tetragonal BaTaO2N (P4/mmm), free carriers (electrons) / HSE06 with spin–orbit coupling / Seebeck coefficient at 600 K and a carrier concentration of 1e+18 cm⁻³: -554 μV/K / Seebeck coefficient at 600 K and a carrier concentration of 1e+19 cm⁻³: -360 μV/K / Seebeck coefficient at 600 K and a carrier concentration of 1e+20 cm⁻³: -191 μV/K / Seebeck coefficient at 600 K and a carrier concentration of 1e+21 cm⁻³: -77 μV/K
hexagonal CaAuSb (P63/mmc), free holes / r2SCAN with spin–orbit coupling (remark: The undoped crystal's own electrons and holes change the coefficient by 10 μV/K or more up to 10²⁰ per cm³ at 300 K, up to 10²⁰ at 600 K and up to 10²⁰ at 900 K, and the second set's often at heavier doping and lower temperature too. Those values, of which some even have their sign reversed, hang on the overlap, and on giving electrons and holes the same relaxation time. r2SCAN can close a real gap) / Seebeck coefficient at room temperature and a carrier concentration of 1e+18 cm⁻³: 29 μV/K / Seebeck coefficient at room temperature and a carrier concentration of 1e+19 cm⁻³: 30 μV/K / Seebeck coefficient at room temperature and a carrier concentration of 1e+20 cm⁻³: 14 μV/K / Seebeck coefficient at room temperature and a carrier concentration of 1e+21 cm⁻³: 15 μV/K
monoclinic TlPO3 (P21/c), free holes / HSE06 with spin–orbit coupling / (PF/τ)_max (300 K): 17 ×10¹⁰ W/(m K² s) / (PF/τ)_max (600 K): 27 ×10¹⁰ W/(m K² s) / (PF/τ)_max (900 K): 30 ×10¹⁰ W/(m K² s)
C (Fd-3m), C 1s core level / HSE / binding energy E_B (E_VBM = 0): 283.74 eV
CdBeO2 (Pna21) / r²SCAN / vibrational free energy at 50 K: 78 meV per atom / vibrational free energy at 100 K: 76 meV per atom / vibrational free energy at 200 K: 68 meV per atom / vibrational free energy at 298 K: 53 meV per atom / vibrational free energy at 600 K: -26 meV per atom / vibrational free energy at 1000 K: -185 meV per atom
rhombohedral LaBiO3 (R3c) / r²SCAN / maximum e_33 over all directions: 2.54 C m⁻² / maximum longitudinal piezoelectric strain coefficient: 84.4 pC/N / maximum piezoelectric strain constant in shear: 157 pC/N / magnitude of the hydrostatic piezoelectric coefficient d_h: 21.7 pC/N / highest longitudinal piezoelectric coefficient g: 186 mV m/N / largest squared thickness coupling factor: 31.2 %
orthorhombic Cs2AgNbSe4 (Fddd), at 300 K / r2SCAN+rVV10 / κ_L ∥ a (within one 100 nm grain): 0.69 W/m-K / b-axis κ_ph within one 100 nm crystallite: 0.30 W/m-K / grain-interior phonon thermal conductivity parallel to c at 100 nm grain size: 0.24 W/m-K
monoclinic LaWBO6 (P21) / r²SCAN (remark: signs depend on the cell's orientation) / lattice-mediated part of the Pockels coefficient r61: -2.95 pm/V / lattice-mediated part of the Pockels coefficient r22: -2.43 pm/V / lattice-mediated part of the Pockels coefficient r12: -0.63 pm/V / lattice-mediated part of the Pockels coefficient r43: -0.38 pm/V / lattice-mediated part of the Pockels coefficient r41: 0.36 pm/V / lattice-mediated part of the Pockels coefficient r63: 0.35 pm/V